Hf2Zr2N3 (201) (C2/m) / r2SCAN / work function 3.41 eV
HoY3Fe4Ge8O28 (P1) / r²SCAN+U (remark: 4f moments left out) / net moment 0.00 μB per atom
DyRhBi (P-62m) / r²SCAN+rVV10 / shear modulus 47 GPa / Young's modulus 124 GPa
Ni3Bi2S2 (I213) / r²SCAN+rVV10 / net moment 0.00 μB per atom
ordered AgGaSe0.5S1.5 (C2), point defect Zn_{Ga} / r²SCAN, against HSE06's band edges / defect's deepest level, from the nearer band edge 0.11 eV / defect's acceptor level, above the valence-band top 0.11 eV
Mn9Fe4Ga11 (Cmmm) / r2SCAN / density 7.35 g/cm³ / energy above competing phases 91 meV/atom / cohesive energy 3.41 eV/atom / states at Fermi level 0.53 per eV per atom
pyrochlore Lu2Sn2O7 / r²SCAN+rVV10 / volume 12.4 Å³ per atom
Tb2NiRh2 (010) (Cmce) / RPA, on RPBE's structures / adsorption energy of H in the RPA -0.95 eV
BaCa2O3 (P-3m1), point defect Ag_{Ca} / r²SCAN, against HSE06's band edges / defect's donor level, below the conduction-band bottom 2.65 eV / defect's acceptor level, above the valence-band top 1.51 eV / defect's deepest level, from the nearer band edge 1.51 eV
TbNiB4 (I4/mmm) / r2SCAN / density 7.20 g/cm³ / energy above competing phases -33 meV/atom / states at Fermi level 0.28 per eV per atom
Cd3BeS4 (Pmn21) / r²SCAN+rVV10 / energy of formation -0.88 eV per atom
cubic perovskite PbTiO3 / B3LYP / net moment 0.00 μB per atom
TaAlGe (Fdd2) / r2SCAN / density 9.68 g/cm³ / energy above competing phases 17 meV/atom / cohesive energy 5.44 eV/atom / states at Fermi level 0.28 per eV per atom
CuScS2 (Pnma) / r2SCAN / energy of the cheapest swap of two unlike atoms 1.62 eV
NdIrBr (R-3m) / rev-vdW-DF2 / density 8.21 g/cm³ / energy above competing phases 17 meV/atom / states at Fermi level 0.31 per eV per atom
Sc6Sn2O (P-3m1) / r²SCAN+rVV10 (remark: the magnetic order is undecided) / net moment 0.53 μB per atom
BaMg4Si2 (P42/mnm) / r2SCAN / shear modulus 33 GPa / Young's modulus 81 GPa
LiZr4N5 (I4/m) / r²SCAN, Reuss's bound at 300 K / Reuss bulk modulus at 300 K by r2SCAN 220.5 GPa
Pd7Ge (331) (Fm-3m) / r2SCAN / surface energy 1.56 J/m²
SrTa4O11 (P6322) / HSE06 / energy of formation -3.06 eV per atom
NbTe5 (Cmcm), (010) surface / r²SCAN+rVV10 / surface energy 0.15 J/m²
ordered Cd0.2Zn0.8Te (P3m1) / HSE06 / computed least direct gap 1.86 eV
BiCu2O4 (101) (I41/a) / r²SCAN+rVV10 / surface energy 1.23 J/m²
ordered SrHf0.125Zr0.875O3 (201) (P-1) / r2SCAN / surface energy 1.34 J/m²
SrSnO2 (Pmmn) / r²SCAN+rVV10 / net moment 0.00 μB per atom
Cd2ZnSe2S (Cmc21) / r²SCAN+rVV10 / computed band gap 1.45 eV
Fe4Al3 (I4/mmm) / r2SCAN / net moment 0.00 μB per atom
Na12Co4(TeO4)(CO3)4(PO4)3 (P1) / r²SCAN+U / volume 11.9 Å³ per atom
Ti9O2N4 (P-3c1) / r2SCAN / bulk modulus 231 GPa
Li2Tl2GeTe4 (Fmm2) / r2SCAN / electronic permittivity by r2SCAN 10.02
Ba2Cd6In (P-3m1) / r²SCAN+rVV10 / elongation of the equilibrium shape 1.19 / flatness of the equilibrium shape 1 / share of the equilibrium shape on its main form of face 39 % / mean surface energy of the equilibrium shape 0.67 J/m² / formation energy of a 5 nm particle -0.182 eV per atom / sphericity of the equilibrium shape 0.95
ZnZrN2 (Pna21) / r²SCAN+rVV10 / bulk modulus 142 GPa